{"formula": "Hf4MoSe5Te5", "sg": "P3m1", "xc": "r²SCAN+rVV10", "V/N [Å^3/atom]": 26.9}
{"formula": "ordered Sc4Pt2CuZn0.5Cd0.5", "sg": "P2/m", "case": "(001) plane strained biaxially by -2.4%, remaining dimensions unchanged", "xc": "DFT (r2SCAN)", "remark": "doubtful", "energy relative to the unstrained structure [meV per atom]": 18.65}
{"formula": "Cu3ZnAl2", "sg": "Cmmm", "xc": "SCAN+rVV10", "electronic density of states near the Fermi level (within about 0.4 eV) [states/eV per atom]": 0.180}
{"formula": "TaW4Co4", "sg": "I4/mmm", "case": "using the TaW4Mo4 cell parameters", "xc": "DFT (r2SCAN)", "C13 [GPa]": 93.81, "C33 [GPa]": 243.3, "C44 [GPa]": 82.35, "largest atomic spin magnetic moment [μ_B]": 1.957, "ν_VRH": 0.303, "longitudinal wave velocity of the polycrystalline aggregate [km s⁻¹]": 3.928}
{"formula": "Zn2SeO", "sg": "P-4m2", "xc": "DFT (LDA)", "enthalpy of formation [eV atom⁻¹]": -1.11}
{"formula": "Ta2Pt9Ni", "sg": "P4/mmm", "xc": "HISS", "remark": "doubtful", "V/N [Å^3/atom]": 15.0}
{"formula": "Fe5Ir", "sg": "Cmmm", "xc": "DFT-PBEsol", "computed band-gap energy [eV]": 0.00}
{"formula": "Mn8FeCoZn2", "sg": "I4/mmm", "xc": "DFT-PBEsol", "remark": "not the ground state; doubtful", "V/N [Å^3/atom]": 11.0}
{"formula": "VSnS3Se", "sg": "Ima2", "xc": "PBEsol+DMFT", "largest long-lived d-shell local moment in the paramagnetic state [μ_B]": 0.822, "largest equal-time local magnetic moment of any d shell [μ_B]": 1.914, "effective mass enhancement": 1.726}
{"formula": "PrAg3Sb2", "sg": "P-3m1", "xc": "mTASK", "magnetic moment per atom [μB per atom]": 0.36}
{"formula": "CaBeP2Te3Se3", "sg": "P1", "xc": "HSE06+D3", "computed direct gap Eg,dir [eV]": 1.765}
{"formula": "BaCe4Y4", "sg": "I4/mmm", "xc": "DFT (LDA)", "computed band-gap energy [eV]": 0.00}